Crystal & Symmetry & Functional & Length of lattice vector a [Å] & Cell parameter along the c axis [Å] \\
\hline
trigonal Pd$_{2}$AgSn$_{2}$ & P3m1 & GGA-PBEsol & 4.434 & 5.602 \\